bromellite (beryllium oxide), Sb_Be, charge state +1 by HSE06 -> Sb–O interatomic distance (3 closest O neighbours) 1.99 Å, force constant k of the Sb–O stretch (3 nearest O atoms) 16.9 eV/Å², 4th shortest Sb–O interatomic distance 2.16 Å, spring constant along the line from antimony to the 4th closest oxygen atom 5.5 eV/Å²
amorphous Al₂O₃ film surface with an areal OH density of 7.2/nm², reaction Mo(MeCp)(CO)2(NO) → Mo(MeCp)(CO)(NO)* + CO (Mo(MeCp)(CO)2(NO) = dicarbonyl(methylcyclopentadienyl)(nitrosyl)molybdenum) at a full inhibitor layer of bis(dimethylamino)dimethylsilane (bound by SiMe2(NMe2)2 + H* → SiC4H12N* + C2H7N; 1.8 per nm²), A = 1.11 nm² per cell by HSE06-D3(BJ)//r2SCAN+rVV10 (remark: not checked against measurements; an unconfirmed saddle; one patch of a glass that a learned potential made; the slab has a lower form) -> transition-state energy relative to the separated reactants 1.43 eV, activation barrier from the adsorbed state 2.10 eV, inhibitor-induced shift in transition-state energy (inhibited minus uninhibited surface, each at its best site) 1.30 eV
clean (111) facet of Cu, reaction HfCp(NMe2)3 → C11H22HfN3* + H* (by C-H scission; HfCp(NMe2)3 = (cyclopentadienyl)tris(dimethylamido)hafnium) at a full inhibitor layer of butyl(dimethylamino)dimethylsilane (bound by SiMe2(nBu)(NMe2) → SiC8H20N* + ½ H2; 1.3 per nm²), A = 1.48 nm² per cell by rev-vdW-DF2//r2SCAN+rVV10 (remark: not checked against measurements) -> transition-state energy relative to the separated reactants 0.52 eV, activation barrier from the adsorbed state 1.31 eV, inhibitor-induced shift in transition-state energy (inhibited minus uninhibited surface, each at its best site) 0.86 eV
AlMeCl2 adsorbed on β-Si3N4(0001) with 6.0 NH2 and 6.0 NH per nm², coverage 0.67 per nm², intact by HSE06-D3//r2SCAN+rVV10 (remark: not checked against measurements; counts from the monomer, though the vapour can be largely dimers) -> energy of adsorption, negative when adsorption is favorable -2.22 eV
TaF₅ on OH/H-terminated Si(100)-(2×1), one of each per dimer, with the OH groups all on one side of the dimer row, molecular adsorption, coverage 0.85 nm⁻² by HSE06-D3//r2SCAN+rVV10 (remark: not checked against measurements; counts from the monomer, though the vapour can be largely dimers) -> energy of adsorption, negative when adsorption is favorable -1.50 eV
Zn(C₂H₅)* + H* → Zn* + C₂H₆* on the Ru(0001) surface by optB88-vdW//rev-vdW-DF2 (remark: the same calculation in rev-vdW-DF2 missed its lab check) -> activation energy relative to the separately adsorbed reactants 1.35 eV
neutral Be atom interacting with a neutral W atom in vacuum, lowest electronic state found, relative to the separated-atom limit by scalar-relativistic CCSD(T) (remark: not checked against measurements) -> E_int at R = 0.15 Å 8735.0 eV, E_int at R = 0.2 Å 4811.3 eV, E_int at R = 0.25 Å 2918.5 eV, E_int at R = 0.3 Å 1903.9 eV, E_int at R = 0.35 Å 1297.9 eV, E_int at R = 0.4 Å 907.5 eV
amorphous In-Ga-O with In:Ga = 1:5, Ga atom (bonded to 5 O; to 4 O without the defect; 2.67 Å from the defect) at an O vacancy (charge 0; the missing O was bonded to 3 Ga; nearest metals Ga at 1.4 Å, Ga at 1.5 Å, Ga at 2.3 Å, Ga at 2.7 Å and Ga at 3.4 Å) by LAK on r2SCAN geometries (remark: such values missed their lab check; a learned potential made the glass; includes a lasting rearrangement of the glass) -> nuclear quadrupole coupling constant C_Q of ⁷¹Ga 20.5 MHz
reaction Rh(CH3C(O)CC(CH3)O)(acac)2* → Rh(acac)2* + CH3C(O)CC(CH3)O* on Al/Rh-terminated RhAl(110), acac: acetylacetonate by harmonic transition-state theory on optB88-vdW//rev-vdW-DF2 (remark: the same calculation in rev-vdW-DF2 missed its lab check on barriers; the surface itself rearranges; close to its periodic image, so may depend on the cell's size; the barrier may be too low, as DFT didn't follow the whole path; the barrier may be far too high, as the path may not begin at the reactant's lowest pose; the saddle is mainly another motion than the bond's breaking) -> log10(k1/s⁻¹), forward step, T = 200 °C 4.6, log10(k1/s⁻¹), forward step, T = 300 °C 6.8, log10(k1/s⁻¹), forward step, T = 400 °C 8.3
third transition state in the aqueous cleavage of the Si-O bond of Si(OH)2-O in the ring Si(OH)2O(SiH2O) (a cluster model of strained SiO2) by H3PO4, 3 further explicit waters, etchant at 1 mol/L, associative path; at this point: Si-O breaks and 2 H transfers by ωB97M-V/SMD//B3LYP-D4 -> Wiberg bond index (WBI) for the Si-O bond to the departing group 0.48, net atomic charge of the silicon centre from intrinsic atomic orbitals 1.87 e, leaving-oxygen IAO charge -1.04 e
gas-phase dissociative ionization e⁻ + Si(OH)(OtBu) → Si(OtBu) + OH⁺ + 2 e⁻ by ωB97M-V//ωB97X-D3(BJ) (remark: not checked against measurements) -> 0 K thermochemical threshold energy 18.35 eV
amorphous Ta₂O₅ film surface with an areal OH density of 4.7/nm², reaction O-H* + Hf(NMe2)4 → O-Hf(NMe2)3* + HNMe2 (Hf(NMe2)4 = tetrakis(dimethylamido)hafnium) at a full inhibitor layer of acetic acid (bound by AcOH + OH* → C2H3O2* + H2O; 3.9 per nm²), less one molecule per cell,, surface cell area 1.27 nm², p = 10 Pa by transition-state theory on r2SCAN+rVV10 (remark: not checked against measurements; from a constrained structure, not a true saddle; one patch of a glass that a learned potential made; the slab has a lower form; with estimated vibrations) -> lg(k_rev/s⁻¹), T = 250 °C 5.4, log10 of the reaction probability at 250 °C 0.0
low-density amorphous InGaZnO₄ (4.75 g/cm³), O atom (neighbours Zn at 2.05 Å (which has 4 O), In at 2.17 Å (5 O), In at 2.19 Å (3 O), In at 2.30 Å (6 O); 2.94 Å from the defect) at an O vacancy (charge 0; the missing O was bonded to 2 In and 1 Zn; nearest metals In at 1.8 Å, Zn at 2.2 Å, In at 2.5 Å, Ga at 3.3 Å and In at 3.6 Å) by r2SCAN with a full core hole (remark: such values missed their lab check; a learned potential made the glass; includes a lasting rearrangement of the glass) -> O K-edge absorption onset shift relative to the same atom without the defect -0.28 eV, shift in the center of gravity of the O K-edge absorption relative to the same atom without the defect 0.00 eV
iodine transfer from adsorbed SiI₃N(C(CH₃)(NCH₃))(CH₃) to the Si-terminated (111) face of NiSi₂ (forming SiI₂N(C(CH₃)(NCH₃))(CH₃)* + I*) by r2SCAN+rVV10//rev-vdW-DF2 (remark: the same calculation in rev-vdW-DF2 missed its lab check; a lower, chelated state may have been missed) -> transition-state energy relative to the adsorbed reactant 0.07 eV
solid Cu₂O in Pn-3m, etch reaction 1/2 Cu2O(s) + HCOOH(g) → Cu(HCOO)(g) + 0.5 H2O(g) by RPBE//r2SCAN+rVV10 (remark: only r2SCAN+rVV10 has a lab check's verdict) -> ΔE_rxn per atom removed (overall reaction) 1.69 eV
YNiAl4 in Cmcm, r2SCAN structure, axes a < c < b by HSE06 -> G/A (ballistic) across (111) 0.527 ×10¹⁵ S/m²